sodium metasilicate (Na2SiO3) [Cmc2_1, No. 36] by r2SCAN+rVV10 → net spin moment 0.00 μ_B/atom
Mn2Ga2Se5 [P-3m1, No. 164] by r2SCAN+rVV10 → formation energy from the elements -0.79 eV per atom
SrCaYRuO6 [Pc, No. 7] by DFT-r2SCAN → shear modulus G 73 GPa, Young's modulus 188 GPa
GdCu2 [Imma, No. 74] by DFT-r2SCAN → volumetric mass density 8.78 g/cm³, energy relative to competing phases -14 meV/atom, E_coh 4.14 eV per atom, total density of states (TDOS) at E_F 0.59 per eV per atom
SrCu2GeSe4 [P3121] by DFT-r2SCAN → volumetric mass density 5.20 g/cm³, energy relative to competing phases 20 meV/atom, E_coh 3.75 eV per atom [experimental value: SrCu2GeSe4 (orthorhombic, Ama2): density 5.279 g/cm³ (single crystal, from X-ray cell)]
orthorhombic indium monosulfide by r2SCAN+rVV10 → volumetric mass density 5.15 g/cm³, energy relative to competing phases -35 meV/atom, E_coh 3.57 eV per atom [experimental value: density 5.18 g/cm³]
HfCoP [Pnma, No. 62] by DFT-PBEsol → formation energy from the elements -1.23 eV per atom
Hf2Ni2Pd [P4/mbm] by DFT-r2SCAN → shear modulus G 64 GPa, Young's modulus 171 GPa
(021) NaTl7Ti8W8O40F8 surface [Cm, No. 8] by DFT-r2SCAN → surface energy σ 0.71 J/m2
CaFeSi [P4/nmm] by DFT-r2SCAN → shear modulus G 44 GPa, Young's modulus 106 GPa
La2YO3 [P-3m1, No. 164] by DFT-r2SCAN → shear modulus G 72 GPa, Young's modulus 182 GPa
yttrium tritelluride (YTe3) [Cmcm, No. 63] by r2SCAN+rVV10 → volumetric mass density 6.53 g/cm³, energy relative to competing phases -21 meV/atom, E_coh 4.05 eV per atom, total density of states (TDOS) at E_F 0.20 per eV per atom
Na2CdTe2 [Ibam, No. 72] by DFT-r2SCAN → electronic part of the relative permittivity at the r²SCAN level 5.57
(11-20) Mn3WO6 surface [R-3, No. 148] by r2SCAN+U → surface energy σ 0.90 J/m2
Cu5Cr2O10 [P-1, No. 2] by r2SCAN+U+rVV10 → net spin moment 0.00 μ_B/atom
(210) MoRh2 surface [Pnma, No. 62] by DFT-r2SCAN → WF 4.71 eV
CdAlSbSe [R3m, No. 160] by r2SCAN+rVV10 → volumetric mass density 4.93 g/cm³, energy relative to competing phases -15 meV/atom, E_coh 3.15 eV per atom
Na2ZnGeS4 [I-4, No. 82] by DFT-r2SCAN → formation energy from the elements -0.99 eV per atom
Ba3PbTa2O9 [P-3m1] by DFT-r2SCAN → formation energy from the elements -2.97 eV per atom
InGaAs2 [I-42d], (102) surface by DFT-r2SCAN → r2SCAN E_ads(H2O, molecular) -0.81 eV
Ba24Ge7O36(NO4) [I-4m2, No. 119] by DFT-r2SCAN → formation energy from the elements -2.60 eV per atom
Ba2GeN [P2_1/c, No. 14] by r2SCAN+rVV10 → formation energy from the elements -0.70 eV per atom
CuCSO3F3 [R-3, No. 148] by DFT-HSE06 → calculated band gap E_g 4.17 eV
CaLaGe3 [Cmcm, No. 63] by DFT-r2SCAN → V/N 24.4 Å³/atom
alpha-ditungsten carbide [P-3m1, No. 164] by DFT-r2SCAN → net spin moment 0.00 μ_B/atom
Ag8Hg16AuIn7Se32 [P1, No. 1] by r2SCAN+rVV10 → formation energy from the elements -0.31 eV per atom
Mg2CdO3 [P-3m1, No. 164] by DFT-r2SCAN → formation energy from the elements -2.34 eV per atom
(001) ordered Hf0.2Zr0.8N surface [I4/m, No. 87] by DFT-r2SCAN → surface energy σ 1.59 J/m2
LuMn2Si2 [I4/mmm, No. 139] by DFT-r2SCAN → V/N 15.2 Å³/atom
AuGa [Pnma, No. 62] by DFT-PBEsol → volumetric mass density 12.74 g/cm³, energy relative to competing phases -31 meV/atom, total density of states (TDOS) at E_F 0.25 per eV per atom
NiIrO4 [P2/c] by DFT-r2SCAN → V/N 9.9 Å³/atom
(1-13) Bi6Ti3WO18 surface [P1, No. 1] by DFT-r2SCAN → surface energy σ 0.82 J/m2